{"formula": "stannite Cu2HgGeS4", "sg": "I-42m", "xc": "HSE06", "enthalpy of formation [eV per atom]": -0.41}
{"formula": "NiO", "sg": "Fm-3m", "case": "(100) surface", "xc": "r²SCAN+U+rVV10", "semi-local DFT electron affinity (EA) [eV]": 1.87, "semilocal IP [eV]": 5.32, "expt.": "NiO (Fm-3m): electron affinity = 1.8 eV (given as conduction band level), ionisation energy = 5.4 eV"}
{"formula": "CdIn4Sb4S", "sg": "Cm", "xc": "r²SCAN+rVV10", "area fraction of the dominant facet family in the Wulff shape [%]": 34}
{"formula": "cubic perovskite CsHgF3", "sg": "Pm-3m, #221", "case": "neutral F monovacancy, F-rich", "xc": "r²SCAN+rVV10", "formation energy [eV]": 3.45}
{"formula": "Ca5In3", "sg": "I4/mcm, #140", "xc": "r2SCAN", "volume per atom [Å³ per atom]": 32.9}
{"formula": "Zn(H2PO2)2", "sg": "Pmma, #51", "xc": "r²SCAN+rVV10", "ρ [g/cm^3]": 2.63, "signed distance to the hull of all other phases (positive above) [meV atom⁻¹]": 47, "E_coh per atom [eV per atom]": 3.91}
{"formula": "ZnIn2As2Se", "sg": "Imm2", "xc": "r2SCAN", "net magnetic moment μ [μB/atom]": 0.00}
{"formula": "TiCrC2", "sg": "P63/mmc", "case": "(10-10) surface", "xc": "r2SCAN", "r²SCAN ΔE_ads(H) [eV]": -0.15, "r²SCAN ΔE_ads(N) [eV]": -0.29, "r2SCAN-calculated ΔΔE_ads(H − N) [eV]": 0.139}
{"formula": "C8O4Se2", "sg": "Pnnm, #58", "case": "(120) surface", "xc": "r²SCAN+rVV10", "E_surf [J/m2]": 0.19}
{"formula": "AgZn2AlS4", "sg": "I-42m", "xc": "HSE06", "computed band gap [eV]": 3.10}
{"formula": "Sc2Ta2C3", "sg": "R-3m, #166", "case": "(0001) surface", "xc": "r2SCAN", "remark": "on (0001), with the saddle 0.63 eV below the gas", "r2SCAN activation energy for NH3 dissociation from the gas phase [eV]": 0.00}
{"formula": "TbHfON", "sg": "R3m, #160", "case": "(0001) surface", "xc": "r2SCAN", "remark": "on the Tb side of (0001), next to Tb", "ΔE‡_diss(N2*, r²SCAN) [eV]": 1.49, "final-state energy for N2 dissociation onto adjacent sites (r2SCAN) [eV]": -3.21, "N2 dissociation TS energy (r2SCAN) [eV]": -0.942}
{"formula": "Sb2Se3", "sg": "P-3m1, #164", "xc": "r²SCAN+rVV10", "ρ [g/cm^3]": 5.77, "signed distance to the hull of all other phases (positive above) [meV atom⁻¹]": 22, "E_coh per atom [eV per atom]": 3.01, "expt.": "Sb2Se3 (Pnma): cohesive energy = 2.82 eV per atom (heats of formation); Sb2Se3 (orthorhombic, Pnma): density = 5.81 g/cm³ (298 K)"}
{"formula": "Cu8MnV7O32", "sg": "Cm", "xc": "r²SCAN+U+rVV10", "modulus of rigidity [GPa]": 38, "Young's modulus of elasticity [GPa]": 101}
{"formula": "Sn3WO6", "sg": "C2/c, #15", "xc": "derived from a search for surface states (r²SCAN)", "fraction of the bulk semilocal band gap retained at the surface [%]": 100}
{"formula": "ScZr2Ga2", "sg": "P4/mbm, #127", "xc": "r2SCAN", "ρ [g/cm^3]": 6.08, "signed distance to the hull of all other phases (positive above) [meV atom⁻¹]": 9, "E_coh per atom [eV per atom]": 4.84, "D(E_F) [per eV per atom]": 0.80}